Calculations on CoMn2S3 [C2] with r²SCAN+rVV10 yield a cell volume per atom of 19.9 A^3/atom.